Simulation summary

InAu2Lu2 (P4/mbm, tetragonal), (100) surface plane, 3.9 Å film by r2SCAN → work function 3.71 eV
RuO2 (C2/m), (110) surface, 9.0 Å film by PBEsol → work function 4.57 eV; vs experiment: RuO2 (P42/mnm): work function = 5 eV (approximate, electrode)
VWS4 (Pmma, orthorhombic), free-standing 2D crystal, 1 layer by r2SCAN → work function 5.98 eV
Ga2Zn3Ag3 (C2/m, monoclinic), (010) surface plane, 8.5 Å film by LDA → work function 4.12 eV
CoLaGeN (P4/nmm, tetragonal), (100) surface plane, 5.7 Å film by HISS (remark: doubtful: this k-mesh is coarse for a metal) → work function 2.80 eV
BaY2O2 (I4/mmm), (100) surface, 7.9 Å film by PBEsol → work function 2.42 eV
CoHfAs (Pnma, orthorhombic), (001) surface plane, 10.7 Å film by HSE06 → work function 3.82 eV
PtRhRu2 (P4mm, tetragonal), (110) surface plane, 3.8 Å film by PBEsol → work function 5.32 eV
LaPdZnGa2 (I-4m2), (100) surface, 4.3 Å film by r2SCAN+SOC → work function 3.95 eV
Ba2IrO4 (I4/mmm), (001) surface, 13.2 Å film by LDA → work function 2.43 eV
CuYbAs2 (P4/nmm, tetragonal), (100) surface plane, 7.8 Å film by r2SCAN (remark: doubtful) → work function 4.39 eV
Ir3Mg2Sb (P-3m1, trigonal), (10-10) surface plane, 7.7 Å film by HISS → work function 4.25 eV
In4PdIrBa2 (Amm2, orthorhombic), (010) surface plane, 9.0 Å film by rev-vdW-DF2 → work function 3.52 eV
AuAgSb (F-43m), (110) surface, 13.6 Å film by PBEsol → work function 4.70 eV
Sn3Pd2IrLa3 (P-62m, hexagonal), (10-10) surface plane, 19.6 Å film by BEEF-vdW → work function 2.94 eV
PtY2Te (R3m, rhombohedral), (11-20) surface plane, 12.4 Å film by HSEsol → work function 3.37 eV
SnNbTa (I4mm, tetragonal), (100) surface plane, 5.3 Å film by r2SCAN+SOC → work function 3.95 eV
AgRhSr4, film with its surfaces parallel to the (010) planes, about 14 Å thick (on the ordered crystal's own axes) by r2SCAN → work function 2.64 eV
SrMnZrN3, (110) film, about 9 Å thick (on the ordered crystal's own axes), with Pb for the outermost Sr by PBEsol → work function 3.70 eV
CuZrGeAs (P4/nmm, tetragonal), (100) surface plane, 9.2 Å film by r2SCAN+SOC → work function 4.54 eV
V11Mo (Immm), (001) surface, 6.3 Å film by vdW-DF3-opt2 → work function 4.99 eV
Cd2Th (P6/mmm, hexagonal), (11-20) surface plane, 12.5 Å film by HISS → work function 4.09 eV
Zn2AgBa (R-3m, rhombohedral), (11-20) surface plane, 4.5 Å film by optB88-vdW → work function 3.16 eV
TiF, Br substitutional on F in a sheet, 1 in 18 by LDA (remark: doubtful) → work function 4.48 eV